Simulation summary

The reaction [C2H5S]* + Ru(tmm)(CO)3 → [C2H5S]Ru(tmm)(CO)2* + CO (Ru(tmm)(CO)3 = tricarbonyl(trimethylenemethane)ruthenium) at a full inhibitor layer of diethyl disulfide (bound by Et2S2 → 2 C2H5S*; 2.5 per nm²) on bare Ru(0001) (1.57 nm² cell) was studied in rev-vdW-DF2//r2SCAN+rVV10 (remark: not checked against measurements; from a constrained structure, not a true saddle), where its apparent activation energy relative to the separated reactants equals 3.02 eV and its activation energy from the adsorbed state equals 3.37 eV.
Within transition-state theory on optB88-vdW//r2SCAN+rVV10, the reaction O-H* + MoF6 → O-MoF5* + HF (with that O pulled off the surface) on (-111) facet of monoclinic HfO2 bearing 2.3 terminal and 2.3 bridging hydroxyl (OH) groups per square nanometer (A = 1.31 nm², P = 10 Pa) (remark: r2SCAN+rVV10 missed its lab check on sticking probabilities; a lower path may exist; includes a rearrangement of the surface; the adsorbed and transition states count from slightly different forms of the surface; the adsorbed molecule has a nearly broken bond; with estimated vibrations) is found to have a common logarithm of the net per-site reaction rate in s⁻¹ at 150 °C, competition from other reactions ignored of 4.2, a common logarithm of the net per-site reaction rate in s⁻¹ at 250 °C, competition from other reactions ignored of 4.2, a common logarithm of the net per-site reaction rate in s⁻¹ at 350 °C, competition from other reactions ignored of 4.2 and a common logarithm of the net per-site reaction rate in s⁻¹ at 450 °C, competition from other reactions ignored of 4.1.
The reaction SiH2(NEt2)2 → SiH(NEt2)2* + H* (SiH2(NEt2)2 = bis(diethylamino)silane) at a full inhibitor layer of aniline (bound by aniline → C6H6N* + ½ H2; 2.7 per nm²) on clean (110) surface of tungsten (1.48 nm² of surface per supercell) was studied in r2SCAN+rVV10 (remark: not checked against measurements; the top may be a constrained point on the way into the layer), where its apparent activation energy relative to the separated reactants equals -0.34 eV and its ΔETS = ETS(with inhibitor) − ETS(without inhibitor), best site on each surface equals 3.62 eV.
The reaction HfCp(NMe2)3 → Hf(C5H5)(NMe2)2* + NMe2* (HfCp(NMe2)3 = (cyclopentadienyl)tris(dimethylamido)hafnium) at a full inhibitor layer of isopropanol (bound by iPrOH → C3H7O* + ½ H2; 3.4 per nm²), less one molecule per cell, on bare Cu(111) (1.48 nm² cell) was studied in optB88-vdW//r2SCAN+rVV10 (remark: not checked against measurements; the inhibitors move aside, over an unknown barrier), where its adsorbed-product state energy with respect to the isolated reactants equals 0.88 eV.